First-principles data

We ran DFT-HSE06 on Nb3B4 in Immm (+2% biaxial strain in the (100) plane) and found that its energy relative to the unstrained cell is 16.14 meV/atom and its mean in-plane stress, positive in tension is 11.90 GPa. We ran PET-OMAD-S+D3(BJ) (machine-learned potential) on trigonal InGa$_{7}$Se$_{7}$S in P3m1 (+2% biaxial strain in the (0001) plane) and found that its energy relative to the unstrained cell is 6.251 meV/atom and its mean in-plane stress, positive in tension is 2.098 GPa. We ran SevenNet-0 (machine-learned potential) on SrCaAg2AsP in P-3m1 (+1.5% biaxial strain in the (0001) plane) and found that its energy relative to the unstrained cell is 4.292 meV/atom and its mean in-plane stress, positive in tension is 1.867 GPa. When rhombohedral Co$_{2}$CrGaO$_{6}$ in R3 (+1.6% biaxial strain in the (0001) plane, other dimensions held) is calculated with MACE-MPA-0 (machine-learned potential), the energy relative to the unstrained cell is 2.409 meV/atom and the mean in-plane stress, positive in tension is 3.663 GPa.